With r²SCAN, we obtain for platinum on the silver site (Pt_{Ag}) in Ag1 F6 I1 in Fm-3m, no. 225 (1 in 4) (remark: doubtful) an average bond length at the dopant site (6 nearest neighbors) of 1.999 Å and a volume change per atom of -1.363 %.